With HSE06 (relaxed in HSE06) + transition-state theory with r2SCAN prefactors, we obtain for H interstitial in amorphous InGaZnO4 (168-atom sample no. 1) (remark: a learned potential made the glass; the activation energy is too high, to judge by measurements) a log10 of the defect's diffusivity in cm²/s (charge +1, at 100 °C) of -17.6, a log10 of the defect's diffusivity in cm²/s (charge +1, at 200 °C) of -14.0 and a log10 of the defect's diffusivity in cm²/s (charge +1, at 300 °C) of -11.6. With transition-state theory on HSE06//r2SCAN+rVV10 with r2SCAN+rVV10's prefactor, we obtain for a lone Bi adatom on an octahedrally coordinated (1T) PtSe2 monolayer (remark: the same calculation in r2SCAN+rVV10 missed its lab check on barriers) a rate per path of hopping in the easiest direction (25 °C) of 6.8e+09 s⁻¹, a rate per path of hopping in the easiest direction (100 °C) of 2.3e+10 s⁻¹ and a rate per path of hopping in the easiest direction (250 °C) of 9e+10 s⁻¹.